First-principles data

Cs4KCuBi2 (space group R-3m) by r2SCAN meta-GGA → hole effective mass (harmonic mean over directions) 1.075 mₑ, energy of mixing ΔE_mix (reference states: Cs5CuBi2 and K5CuBi2, both in space group R-3m) 34.77 meV/atom
monoclinic GaBi3S3Te2Se (space group Pm, no. 6) by LAK (remark: doubtful) → hole effective mass (harmonic mean over directions) 0.742 mₑ
monoclinic BiSrO2Cl (space group P2_1/m, no. 11) by DFT (PBEsol) → hole effective mass (harmonic mean over directions) 1.564 mₑ, shear modulus (VRH average) 17.31 GPa, Young's modulus (Voigt–Reuss–Hill average) 45.47 GPa, isotropic Poisson ratio (VRH) 0.313, longitudinal acoustic velocity (polycrystalline average) 3.358 km/s
tetragonal Ca4GeSe5 (space group I4, no. 79) by r2SCAN meta-GGA → hole effective mass (harmonic mean over directions) 0.733 mₑ
tetragonal HfBa2Se4 (space group I4/mmm, no. 139) by BEEF-vdW → hole effective mass (harmonic mean over directions) 0.772 mₑ
tetragonal Na10AsPO8Te2 (space group P-4m2, no. 115) by HISS (remark: doubtful) → hole effective mass (harmonic mean over directions) 1.718 mₑ
PbF3 (space group Fm-3m) by GLLB-SC → hole effective mass (harmonic mean over directions) 1.070 mₑ
tetragonal Ba2AsH (space group P4/nmm, no. 129) by HSE06 hybrid DFT → hole effective mass (harmonic mean over directions) 0.438 mₑ
trigonal PtPdMnO6 (space group P312, no. 149) by TASK → hole effective mass (harmonic mean over directions) 2.722 mₑ, max. atomic spin moment ms 3.227 μB
monoclinic OsRuTe4 (space group P2/m, no. 10) by r2SCAN meta-GGA → hole effective mass (harmonic mean over directions) 0.406 mₑ
Hf2ZrS3Se3 (space group P31m) by r2SCAN+D3(BJ) → hole effective mass (harmonic mean over directions) 0.331 mₑ
tetragonal Al3AgP2Te2 (space group P-4m2, no. 115) by DFT (PBEsol) → hole effective mass (harmonic mean over directions) 0.600 mₑ
monoclinic ordered Cd0.5Zn0.5S0.75Se0.25 (space group Cm, no. 8) by SOGGA11 → hole effective mass (harmonic mean over directions) 0.458 mₑ
AlB4N4P (space group Cm) by DFT (PBEsol) (remark: doubtful) → hole effective mass (harmonic mean over directions) 0.324 mₑ
monoclinic MnCa2Br6 (space group C2/m, no. 12), 2D sheet, 1-layer-thick film by r2SCAN+rVV10 → hole effective mass (harmonic mean over directions) 1.190 mₑ, max. atomic spin moment ms 4.623 μB
rhombohedral Al2In4P3As3 (space group R3, no. 146) by DFT (PBEsol) → hole effective mass (harmonic mean over directions) 0.143 mₑ
orthorhombic VCa2O4 (space group Pbam, no. 55) by DFT (PBEsol) (remark: doubtful: the gap is so narrow that the bands may be inverted) → hole effective mass (harmonic mean over directions) 2.985 mₑ
orthorhombic ordered MgGa2Sn0.5Ge0.5N4 (space group Amm2, no. 38) by SCAN (remark: doubtful) → hole effective mass (harmonic mean over directions) 1.249 mₑ
monoclinic Mg2HgBe3Te6 (space group Cm, no. 8) by HSEsol → hole effective mass (harmonic mean over directions) 0.419 mₑ
rhombohedral HfTeHI (space group R3m, no. 160), 2D sheet, 2-layer by SCAN → hole effective mass (harmonic mean over directions) 0.679 mₑ
CsBaIrH6 (space group F-43m) by vdW-DF (remark: doubtful) → hole effective mass (harmonic mean over directions) 7.888 mₑ
triclinic ordered FeSbSe0.25S0.75 (space group P1, no. 1) by r2SCAN meta-GGA (remark: doubtful) → hole effective mass (harmonic mean over directions) 1.157 mₑ
orthorhombic Zn2MgCaSe4 (space group Amm2, no. 38) by HSE06 hybrid DFT (remark: doubtful) → hole effective mass (harmonic mean over directions) 0.669 mₑ
monoclinic magnesium metavanadate (space group C2/m, no. 12) by rSCAN (remark: doubtful) → hole effective mass (harmonic mean over directions) 4.286 mₑ
trigonal Zn3SiGe2C3S3 (space group P31m, no. 157) by DFT (PBEsol) → hole effective mass (harmonic mean over directions) 0.506 mₑ, shear modulus (VRH average) 77.81 GPa, Young's modulus (Voigt–Reuss–Hill average) 193.1 GPa, largest normal-mode wavenumber at the simulation cell's Brillouin-zone center 703.4 cm⁻¹, energy of mixing ΔE_mix (reference states: ZnGeCS and ZnSiCS, both in space group P3m1) -3.681 meV/atom, isotropic Poisson ratio (VRH) 0.241
rhombohedral ordered Mg0.2Cd0.6Zn0.2Te (space group R3m, no. 160) by DFT (PBEsol) → hole effective mass (harmonic mean over directions) 0.194 mₑ, shear modulus (VRH average) 14.49 GPa, Young's modulus (Voigt–Reuss–Hill average) 38.95 GPa, c11 64.39 GPa, c12 31.26 GPa
monoclinic AlGa2AsTe2S (space group Cm, no. 8) by MGGAC → hole effective mass (harmonic mean over directions) 0.491 mₑ
monoclinic CoFCl (space group P2_1/m, no. 11), 2D sheet, 2-layer by HSE06 hybrid DFT (remark: doubtful) → hole effective mass (harmonic mean over directions) 2.822 mₑ
triclinic ordered Sn0.75Si0.25AsS (space group P1, no. 1) by DFT-LDA → hole effective mass (harmonic mean over directions) 1.209 mₑ
monoclinic ordered ZnS0.75Te0.125Se0.125 (space group Pm, no. 6) by optB88-vdW → hole effective mass (harmonic mean over directions) 0.316 mₑ
monoclinic SnTiHfS6 (space group Cm, no. 8), 2D sheet, 1-layer-thick film by rVV10 → hole effective mass (harmonic mean over directions) 0.401 mₑ
tetragonal Cs2TeCl4Br2 (space group I4/mmm, no. 139) by r2SCAN+SOC → hole effective mass (harmonic mean over directions) 1.689 mₑ